First-principles data

According to r2SCAN+rVV10, the etch step (*O)Si(OH)3 + H2O(g) → *OH + Si(OH)4(g) (H2O breaking the last Si-O back bond; once the site has reacted with 2 H2O) on α-quartz SiO₂(101̄0) surface with 7.6 vicinal Si-OH groups per nm² (1.31 nm² surface cell) has a theoretical gap of the thin slab with its surface states (before the step) of 6.37 eV and a theoretical gap of the thin slab with its surface states (after the step, with any gaseous product gone) of 6.30 eV. According to DFT-r2SCAN, an O atom (bonded to 1 In and 2 Ga; 3.07 Å from the defect) at interstitial H (charge +1; as a hydroxyl; nearest metals Ga at 2.5 Å, Zn at 2.5 Å, Zn at 2.6 Å, In at 2.8 Å and Ga at 3.0 Å) in amorphous In-Ga-Zn oxide (In:Ga:Zn = 1:2:1) (remark: not checked against measurements; a learned potential made the glass; without the cell's charged background, about 0.2 eV higher per unit of positive charge; with the core hole its sign may differ) has an initial-state O 1s binding-energy shift (relative to its element's mean in the defect-free film) of 0.64 eV and an initial-state O 1s binding-energy shift (relative to the same atom without the defect) of 0.03 eV. According to PBEsol on rescaled r2SCAN geometries, a free-standing 1.09 nm diameter [110] nanowire of Al₃Ru₂ (I4/mmm) (longitudinal transport at 300 K, one 30-atom Al₁₈Ru₁₂ unit per period) (remark: not checked against measurements; functionals differ widely on its moments; its moments gain little, and may vanish with more k-points) has a ballistic conductance (Fermi level shifted by -0.2 eV) of 4.42 G₀, a ballistic conductance (Fermi level shifted by -0.1 eV) of 4.08 G₀, a ballistic conductance (Fermi level shifted by +0.1 eV) of 4.78 G₀ and a ballistic conductance (Fermi level shifted by +0.2 eV) of 5.56 G₀. According to PBEsol ΔSCF on r2SCAN+rVV10 geometries, a C atom (bonded to 3 C) of intact adsorbed (1,3-cyclohexadiene)(methylcyclopentadienyl)iridium on clean Cu(111) (surface coverage 0.67 nm⁻²) (remark: its lab check passed, but had no case like this; partly dissociated, with a bond stretched by over 18%) has a core-level C 1s binding energy (from the Fermi level, calibrated to one measured line) of 284.17 eV. At the PBEsol with a finer k-mesh on r2SCAN+rVV10 geometries level, a short-circuited CoAl/PbZr₀.₅Ti₀.₅O₃/CoAl (001) heterostructure with Co-terminated CoAl and with PbZr₀.₅Ti₀.₅O₃ in the tetragonal P4mm phase (17 cation planes thick, ending in PbO, ordered alloy, CsCl-type CoAl strained to fit the film, abrupt single-domain model) (remark: the same calculation in HSE06 missed its lab check; sensitive to spin) shows an electron barrier (interface that the polarization points away from) of 1.07 eV, an electron barrier (interface that the polarization points toward) of 0.34 eV, a hole barrier (interface that the polarization points away from) of 1.33 eV and a hole barrier (interface that the polarization points toward) of 2.06 eV. At the rev-vdW-DF2//r2SCAN+rVV10 level, the reaction N-SiH2(NMe2)* + NH3 → N-SiH2(NH2)* + HNMe2 (co-reactant's ligand exchange; following N-H* + SiH2(NMe2)2 → N-SiH2(NMe2)* + HNMe2; the grafted Si is bonded to one NH of the surface) on β-phase Si₃N₄(0001) at coverages of 6.0 NH₂ nm⁻² and 6.0 NH nm⁻² (1.50 nm² supercell) (remark: r2SCAN+rVV10 missed its lab check on barriers) shows an activation barrier (from the adsorbed state) of 1.35 eV, a transition-state energy (relative to the separated reactants) of 1.08 eV and a reverse barrier (from the adsorbed products) of 1.17 eV. According to DFT-r2SCAN, a Si substitutional on Hf next to a Ta substitutional on Hf (SiHf–TaHf) in monoclinic hafnia (P2₁/c) (q = -1) has a Bader charge of O (mean over 2 atoms 3.2 Å from the defect's centre) of -1.30 e, a Bader charge of O (one atom 3.4 Å from the defect's centre) of -1.28 e, a Bader charge of O (one atom 3.5 Å from the defect's centre) of -1.27 e, a Bader charge of O (one atom 3.7 Å from the defect's centre) of -1.44 e, a Bader charge of O (one atom 4.0 Å from the defect's centre) of -1.28 e and a Bader charge of Hf (one atom 4.1 Å from the defect's centre) of 2.65 e. According to HSE06-D3(BJ)//r2SCAN+rVV10, the reaction Al (adatom) + In (top layer) → Al (top layer) + In (adatom) (an adatom's exchange into the top layer) on adsorbate-free InP(110) (1.47 nm² surface cell) (remark: not checked against measurements) has a reverse barrier (largest rise from a minimum to a saddle) of 1.80 eV.